Calculated properties

Crystal & Case & Method & Greatest force pulling the GeH2 back [eV/Å] & Rise of the GeH2 at the greatest force [Å] & Angle of its flight from the normal (as the GeH2 comes clear) [degrees] & Kinetic energy of its lateral motion (as the GeH2 comes clear) [eV] & Kinetic energy of its rotation and vibration (as the GeH2 comes clear) [eV] & Kinetic energy of the slab (as the GeH2 comes clear) [eV] \\
\hline
(2×1)-reconstructed Si₀.₅Ge₀.₅(100) surface with one H bonded to each dimer atom and 2.4 HCl per nm² added afterward & recoil ejection of GeH2 from the surface, single 6.415 eV recoil event, entire GeH₂ fragment knocked perpendicularly away from the surface, initially held by 2 Ge–Si bonds with its Ge atom 3.18 Å lower than the highest atom, lateral cell area 1.22 nm², 0 K & r2SCAN molecular dynamics & 3.43 & 1.15 & 14 & 0.01 & 0.20 & 1.07 \\